r2SCAN gives NaGaH4 (space group P6222, #180) a bulk modulus of 13 GPa.

r2SCAN gives KBaW2O6 (space group P4/mmm, #123) (remark: the magnetic order is undecided) a net magnetic moment μ of 0.00 μB per atom.

HSE06 gives BaCaSn (space group Pnma) a formation enthalpy of -0.77 eV per atom.

r2SCAN predicts that CrMnPdPt (space group P4mm, #99) has a max. atomic moment of 4.04 Bohr magnetons, a saturation magnetization of 0.00 T, a magnitude of the spin polarisation of the Fermi-level density of states of 0.0 % and a ferromagnetic stabilization energy relative to the lowest competing magnetic order of -306 meV per magnetic atom.

r2SCAN predicts that CsSe3Cl (space group P2, #3) has a calculated density of 3.71 g/cm3, an E_hull (compound itself excluded from the hull) of 41 meV/atom and a cohesive energy (E_coh) of 2.77 eV per atom.

r²SCAN+U gives La2FeAlO6 (space group Cmmm) a volume of 11.5 Å^3/atom.

r2SCAN predicts that GdMg6Ag (space group Fm-3m, #225) has a net magnetic moment μ of 1.24 μB per atom.

r²SCAN+rVV10 gives PNH3Cl3 (space group Pmn21) a volume of 15.7 Å^3/atom.

r2SCAN predicts that CuFe3S5 (space group P21, #4) has a formation enthalpy of -0.50 eV per atom.

HSE06 predicts that MgMnO3 (space group R-3) has a formation enthalpy of -2.17 eV per atom.

HSE06 gives Li3SbO4 (space group P2/c, #13) a net magnetic moment μ of 0.00 μB per atom.

r²SCAN+U fit to orders, Monte Carlo predicts that CsMn2F6 (space group Imma) (transition: Curie) has a TC from Jij fitted to energies of spin configurations of 150 K.